| Compound | Space group | System | Functional | Result | experimental value |
|---|---|---|---|---|---|
| tetragonal Ga2InSb3 (100) | I-4m2, tetragonal | film thickness 4.4 Å | PBEsol | electron affinity (EA) 4.07 eV | - |
| tetragonal Ag2CsF6Rb | I422, tetragonal | - | r2SCAN | average volume per atom 17.0 Å3/atom | - |
| cubic AlN (110) | F-43m, cubic | film thickness 6.2 Å | PBE+D3 | electron affinity (EA) 3.27 eV | AlN (P63mc): electron affinity 1.9 eV |
| Sr4As2O | I4/mmm | (100) surface, 4.9 Å film | MACE-MPA-0 (machine-learned potential) | surface formation energy 0.55 J/m^2 | - |